Calculated properties

Q: What does transition-state theory on rev-vdW-DF2//r2SCAN+rVV10 give for tricarbonyl(trimethylenemethane)ruthenium adsorbed on a full inhibitor layer of trichloro(propyl)silane (bound by Si(nPr)Cl3 → SiC3H7Cl2* + Cl*; 2.0 per nm²), less one molecule per cell, on pristine Cu(111) (lateral cell area 1.48 nm², under 10 Pa of gas) (remark: not checked against measurements; with estimated vibrations)?
A: The common logarithm of the fraction of sites occupied by the intact molecule at equilibrium at 250 °C, disregarding reactions is -7.6.

Q: What does DFT-r2SCAN give for C on Si's site next to C on Si's site in alpha-quartz SiO2 [P3221] (charge +1, C1 symmetry, local vibrational mode: the 5th highest of 5, mostly of atoms other than the defect's C and C) (remark: may lie within the host's longitudinal optical band)?
A: The modal KE fraction (O neighbour, 1.29 Å from defect C) is 0.30, the modal KE fraction (O neighbour, 1.27 Å from defect C) is 0.28, the modal KE fraction (O neighbour, 1.28 Å from defect C) is 0.28 and the proportion of the vibrational mode's kinetic energy carried by the defect C with the larger separation from its closest O is 0.02.

Q: What does rev-vdW-DF2//r2SCAN+rVV10 give for the reaction NH2* + imidazole → N2C3H3* + NH3 on amorphous Si3N4 with 4.3 NH2 and 4.3 NH per nm² (1.16 nm² cell) (remark: not checked against measurements; its edge-sharing tetrahedra may be unusually reactive; one patch of a glass that a learned potential made; other bonds change too; the slab has a lower form)?
A: The ΔEr for forming the adsorbed products from the non-interacting reactants is -0.54 eV, the net reaction energy with reactants and products at infinite separation is -0.39 eV and the reaction energy for desorption of the gaseous product is 0.15 eV.

Q: What does optB88-vdW//rev-vdW-DF2 give for HCl on Co/Si-terminated CoSi(100) with 16.2 preadsorbed Si atoms per nm² (lateral cell area: 1.17 nm²) (remark: the same calculation in rev-vdW-DF2 missed its lab check on clean surfaces; the surface itself rearranges; the layer rearranges into a lower form than its reference; the layer is metastable; it binds differently on the clean surface)?
A: The adsorption energy penalty vs. the clean surface (positive = weaker binding) is -0.40 eV.

Task: estimate the r2SCAN-D4//ωB97X-D3(BJ) result for the gas-phase dissociative ionization e⁻ + AlMe2(SiCl3) → AlMe2⁺ + SiCl3 + 2 e⁻ (remark: not checked against measurements).
Answer: thermochemical threshold Eth(0 K) 9.19 eV

Task: estimate the HSE06 on r2SCAN geometries result for an O atom (bonded to 1 In, 1 Ga and 2 Zn; 3.39 Å from the defect) at an O vacancy (charge +2; the missing O was bonded to 1 In and 3 Zn; nearest metals Zn at 1.8 Å, Zn at 2.7 Å, In at 3.1 Å, Zn at 3.5 Å and Ga at 3.6 Å) in a-InGaZnO (In:Ga:Zn = 2:1:2) (remark: such values missed their lab check; a learned potential made the glass; includes a lasting rearrangement of the glass; the sign means little, as η is near 1).
Answer: nuclear quadrupole coupling constant C_Q of ¹⁷O -2.81 MHz

Q: What does a collision-limit estimate on ωB97M-V//PBE0-D3(BJ) give for the gas-phase reaction MgFCl → MgCl + F (remark: not checked against measurements)?
A: The log10 of the upper-bound first-order rate constant (s⁻¹) in the high-pressure limit at 200 °C is -47.4, the log10 of the upper-bound first-order rate constant (s⁻¹) in the high-pressure limit at 300 °C is -36.2 and the log10 of the upper-bound first-order rate constant (s⁻¹) in the high-pressure limit at 400 °C is -28.4.

Task: estimate the DFT-HSE06 result for a substitutional nitrogen impurity (N_O) in amorphous In-Ga-Zn-O of composition In:Ga:Zn = 1:3:2 (at the oxygen site whose three bonds to gallium measured 1.85, 1.87 and 1.89 Å before defect formation) (remark: a learned potential made the glass; not checked against measurements, and a related check on crystals missed; the RPA puts such levels lower in energy; one site in one model).
Answer: (+/-) defect level below the bottom of the conduction band 1.38 eV

Task: estimate the PBEsol ΔSCF on r2SCAN+rVV10 geometries result for a C atom (bonded to O and 2 C) of intact adsorbed hexafluoroacetylacetone (enol) on pristine TiN(100) (coverage 0.86 × 10¹⁴ cm⁻²) (remark: its lab check passed, but had no case like this; at best metastable, as a reacted form is lower).
Answer: EB(C 1s) (EF = 0, calibrated to one experimental line) 286.29 eV

Task: estimate the harmonic transition-state theory on r2SCAN+rVV10//rev-vdW-DF2 result for the reaction HCO* → CO* + H* on Ir(211) (remark: the same calculation in rev-vdW-DF2 missed its lab check on barriers; the saddle is mainly another motion than the bond's breaking).
Answer: log10 k_fwd (s⁻¹) at 200 °C 8.3, log10 k_fwd (s⁻¹) at 300 °C 9.3, log10 k_fwd (s⁻¹) at 400 °C 10.0 and log10 of the reverse rate constant in s⁻¹ at 300 °C, per site at unit coverages -3.5

Task: estimate the DFT-PBEsol result for vacancy-compensated B-doped Hf0.5Zr0.5O2 (monoclinic, P21/c) with 6.25% B on cation sites and 1.56% vacancies on O sites (fully relaxed, single Hf15Zr15B2O63 SQS) (remark: not checked against measurements).
Answer: shortest pseudocubic lattice parameter 5.112 Å, middle pseudocubic lattice parameter 5.163 Å and maximum pseudocubic lattice parameter 5.305 Å

Q: What does RPBE ΔSCF on r2SCAN+rVV10 geometries give for a Mo atom (in Cl4Mo; bonded to 4 Cl, and to 3 Mo of the surface) of the adsorbed product of the step MoCl5 → MoCl4* + Cl* on bare Mo(110) (coverage 0.89 per nm²) (remark: its lab check passed, but had no case like this; the product may have lower forms; less sure for a transition metal in a compound)?
A: The EB(Mo 3d5/2) (EF = 0, calibrated to one experimental line) is 227.80 eV and the Mo 3d5/2 core-level shift with respect to the substrate line is -0.09 eV.

Task: estimate the ωB97X-D3(BJ) result for gaseous MoCl(CO)2 (name: dicarbonylchloromolybdenum) (remark: a ground state's spin is unsure).
Answer: zero-point vibrational energy 0.458 eV, harmonic wavenumber of the lowest-frequency vibration 41 1/cm and highest normal-mode frequency (harmonic) 2126 1/cm

Task: estimate the r2SCAN with a full core hole result for an O atom (neighbours Ga at 1.92 Å (which has 4 O), Ga at 1.94 Å (4 O), Zn at 1.99 Å (5 O), In at 2.28 Å (6 O); 2.47 Å from the defect) at an O vacancy (charge +2; the missing O was bonded to 2 In and 1 Ga; nearest metals Ga at 2.4 Å, In at 2.5 Å, In at 2.5 Å, Ga at 3.0 Å and Zn at 3.1 Å) in amorphous InGaZnO4 (1 eV broadening, energy scale calibrated to ZnO's measured peak) (remark: not checked against measurements; a learned potential made the glass).
Answer: absolute height of the 1st of 3 peaks in the oxygen K-edge absorption spectrum 1.59 Mb, O K-edge absorption cross section at the 2nd of 3 peaks 0.66 Mb and photoabsorption cross-section σ at the 3rd of 3 O K-edge peaks 0.44 Mb

Q: What does DFT-r2SCAN give for SiC [P63mc] (4H polytype, in biaxial tension in (0001), equal strains in the plane, free along its normal)?
A: The frequency of the softest non-translational phonon mode in a small supercell under 16% biaxial strain (negative values denote imaginary modes) is 5.38 THz.

Q: What does RPBE on r2SCAN geometries give for germanium diffusing by the vacancy mechanism in Al3Sc [Pm-3m] (Al sublattice, paired with V_Al, rich limits at the elemental references or the onset of spontaneous vacancy formation, other compounds not considered) (remark: the same calculation in r2SCAN missed its lab check; diffusion in real samples may be far faster)?
A: The Ea for diffusion, equilibrium cv, Al-rich is 2.15 eV and the Ea for diffusion, equilibrium cv, Sc-rich is 1.57 eV.

Q: What does a mean-field microkinetic model on RPBE//rev-vdW-DF2 (worse than guessing on published processes) give for thermal ALD of RhAl on Al/Rh-terminated RhAl(110) from Rh(C2H4)2Cp, then Al(CH3)3 (doses: 10 Pa for 2 s then 100 Pa for 10 s, with 5 s purges) (remark: this model missed its lab check; the model has no sink for the precursor's carbon, so any that stays limits growth; no growth of RhAl, with solid C favoured; that may be false, as this functional puts deposition too far uphill)?
A: The net Al atom uptake per ALD cycle at 100 °C is 0.00 atoms/nm², the net Rh atom uptake per ALD cycle at 100 °C is 0.00 atoms/nm², the net Al atom uptake per ALD cycle at 200 °C is 0.00 atoms/nm² and the net Rh atom uptake per ALD cycle at 200 °C is 0.00 atoms/nm².

Task: estimate the r2SCAN+rVV10 result for the reaction GeH4(g) → GeH3* + H* (dissociative adsorption; GeH3 goes to the P atom and H to the Ge atom) at the two atoms of one dimer (bare Ge and bare P) on clean Ge(001)-2×1 (2.56 nm² cell).
Answer: transition-state interatomic distance of the Ge–P bond made in the reaction 2.75 Å, transition-state interatomic distance of the H–Ge bond made in the reaction 1.67 Å, d(Ge–H) at the TS (bond cleaved) 1.85 Å and lower bound on ν_imag at the transition state 254 1/cm

Task: estimate the DFT-HSE06 result for Si substitutional at the S site of freestanding single-layer 2H-MoS2 (remark: such sites, shapes and spins missed their lab check).
Answer: μ_spin, net, at charge +2 0.0 μ_B, distance from Si to the nearest S atom, charge state q = +2 2.36 Å, q_Bader(Si), charge state +2 0.85 e, μ_spin, net, at charge +1 1 μ_B, distance from Si to the nearest S atom, charge state q = +1 2.49 Å and q_Bader(Si), charge state +1 0.53 e

Q: What does HSE06-D3(BJ) on r2SCAN+rVV10 geometries give for the H-WSTe/WSe2 heterobilayer with AbA BaB stacking (top layer S-W-Te from the bottom up) (sites labeled bottom to top, uppercase for anions and lowercase for cations, strained to the same lattice parameter) (remark: not checked against measurements)?
A: The electrostatic potential difference (vacuum above minus vacuum below) is 1479.4 mV.

Task: estimate the r2SCAN-D4//ωB97X-D3(BJ) result for the gas-phase dissociative ionization e⁻ + HNO3 → NO3⁺ (as loosely held pieces) + H + 2 e⁻ (parent molecule: nitric acid).
Answer: thermochemical threshold Eth(0 K) 15.86 eV

Q: What does r2SCAN+rVV10 give for a 5-layer stack of WSe2 in AbA BcB CbC BaB AcA stacking (bottom-up stacking notation, uppercase anions) (remark: not checked against measurements)?
A: The difference in mean electrostatic potential at the atomic sites (layer 2 minus layer 1, counted from the bottom) is -39.4 mV, the upward e⁻ transfer (layer 1 → layer 2) is 1.34 ×10¹² cm⁻², the difference in mean electrostatic potential at the atomic sites (layer 3 minus layer 2, counted from the bottom) is -0.9 mV, the upward e⁻ transfer (layer 2 → layer 3) is -0.03 ×10¹² cm⁻², the difference in mean electrostatic potential at the atomic sites (layer 4 minus layer 3, counted from the bottom) is -48.3 mV and the upward e⁻ transfer (layer 3 → layer 4) is 1.45 ×10¹² cm⁻².

Q: What does DFT-r2SCAN give for an N atom (bonded to 5 Ti at 2.07 to 2.13 Å; 2.2 Å into the electrode from the electrode's outer plane) in a stack of monoclinic ZrO2(010) between TiN(001) electrodes with 5.5 more O per nm² (remark: one small model of the interface)?
A: The q_Bader(N) in the ground state is -1.74 e.

Task: estimate the DFT (LDA) result for rutile TiO2 with 3 Hf for Ti in 8 formula units (one quasi-random cell, stress-free, space group Imm2, the ideal rutile cell's axes a ≤ b, single domain at 0 K and fixed strain) (remark: the same calculation in r2SCAN+rVV10 missed its lab check; the cell is polar, so this may be a frozen ferroelectric's response; undoped rutile TiO2 comes out much too soft).
Answer: minimum eigenvalue of the total (electronic + ionic) dielectric tensor 44.9, intermediate principal value of the static permittivity tensor 72.2 and largest principal static dielectric constant 77.0